| Formula | Space group | Case | Theory | DFT-RPBE adsorption energy E_ad of molecularly adsorbed CO2 [eV] |
|---|---|---|---|---|
| SrRhSn4 | Cmcm | (010) surface plane | RPBE | -0.13 |
| TmNi2Ge2 | I4/mmm | (001) surface plane | RPBE | -1.40 |